{"compound": "bare Ge(111), with adatoms and rest atoms (2×2)", "system": "surface Ge atom (bonded to 4 Ge; 2.0 Å below the surface's top heavy atom; one of 9 alike)", "method": "r2SCAN on r2SCAN+rVV10 geometries", "remark": "the real surface's full reconstruction is left out", "Ge Bader charge (ground state) [e]": 0.02, "QTAIM charge of Ge in the presence of the core hole, including the hole's charge [e]": -0.33}